Calculations on WBO4 (space group #82) with PBEsol yield a theoretical electronic band gap of 0.00 eV.

With MS2, we obtain for Ti5TaSb2 (space group P-4m2) (-1% uniaxial strain along [001]) a theoretical electronic band gap of 0.00 eV.

Calculations on Sr3SnF2 (space group Cmcm) (at 1 GPa) with evGW0@r2SCAN yield a theoretical electronic band gap of 1.83 eV.

With HSE06+D3(BJ), we obtain for Nb2Pt2Se5Te3 (space group #156) a theoretical electronic band gap of 0.00 eV.